When aluminum replacing tantalum in B-tantalum pentoxide is calculated with r²SCAN, the distance between Al and its nearest neighbor O in the 0 charge state is 1.79 Å, the Al off-site displacement, q = 0 is 0.18 Å, the distance between Al and its nearest neighbor O in the -1 charge state is 1.86 Å and the Al off-site displacement, q = -1 is 0.19 Å.

We ran RPBE on rescaled r2SCAN geometries on an unsupported (100) film with a thickness of 0.69 nm, made of tetragonal niobium arsenide (NbAs) (space group #109) (4 layers of atoms, upper face decorated with ordered hydrogen adatoms (2.4 nm⁻²), J ∥ [001], T = 300 K) (remark: not checked against measurements; a slightly lower magnetic state may exist) and found that its ballistic conductance per unit width for a Fermi level shift of -0.2 eV is 0.859 G₀/nm, its ballistic conductance per unit width for a Fermi level shift of -0.1 eV is 1.60 G₀/nm, its ballistic conductance per unit width for a Fermi level shift of +0.1 eV is 2.47 G₀/nm and its ballistic conductance per unit width for a Fermi level shift of +0.2 eV is 2.02 G₀/nm.

We ran r²SCAN on yttrium replacing hafnium in baddeleyite-type hafnium oxide (in the q = -1 charge state) and found that its O Bader charge (mean of 3 atoms, 2.2 Å from defect centre) is -1.33 e, its q_Bader(O) at 2.3 Å from the defect centre (mean of 3 atoms, lower-valued of 2 distinct sets there) is -1.36 e, its O QTAIM charge (single atom, 2.3 Å from the defect centre, higher-valued of 2 site types there) is -1.30 e, its Hf Bader charge (one atom, 3.3 Å from the defect center) is 2.64 e, its Hf Bader charge (mean of 4 atoms, 3.4 Å from defect centre) is 2.65 e and its Hf Bader charge (mean of 2 atoms, 3.5 Å from defect centre) is 2.65 e.

When a surface O atom (bonded to Si, and to Si of the adsorbate; 0.3 Å below the adsorbate-free surface's top heavy atom) beside the adsorbed product of the step O-H* + SiMe3Cl → O-SiMe3* + HCl on α-cristobalite SiO2(101) with 4.9 single silanols per nm² (coverage 0.61 per nm²) is calculated with r2SCAN+rVV10 (remark: the product may have lower forms), the O–Si bond length is 1.60 Å and the r(O_surf–Si_ads) is 1.66 Å.